According to PBE0-D3(BJ)/SMD//B3LYP-D4 with no outer waters, the formation of [Y(C₂O₄)₂(H₂O)₄]⁻ from [Y(C₂O₄)(H₂O)₇]⁺ and C₂O₄²⁻ in aqueous solution with release of 3 H₂O (ligand, in any protonation state: oxalate) (remark: the same calculation in ωB97M-V/SMD missed its lab check; the method's mean absolute error on like measurements is 10.0 log units) has a log10 of the binding constant at 25 °C of 16.1.

According to ωB97X-D3(BJ), gaseous Sn(PH2)Cl3 has a dipole moment of 3.06 D.

At the harmonic transition-state theory on RPBE//rev-vdW-DF2 level, the reaction Mo(PhEt)2* → Mo(PhEt)* + PhEt* on Mo(110) precovered with 9.1 O per nm² (1.75 nm² cell, PhEt: ethylbenzene) (remark: the path may rise further; any barrier to entering the layer is left out; only an estimate, as no saddle converged; may be too fast, as any rise to the separated fragments isn't counted) shows a log10 of the reaction probability per collision from the gas (300 °C, if the layer doesn't block it) of -20.8.

At the DFT (r2SCAN) level, interstitial O near the interface of HfO₂/SiO₂ on Si(001) (2.0 Å into the amorphous SiO2 from interface 2, the first interface of SiO2 with HfO2, bonded to 1 Hf + 1 Si at charge -2, Fermi level at the VBM of Si, against O2 molecules) (remark: one site in one model; not checked against measurements) shows a formation energy (charge -2) of -2.70 eV.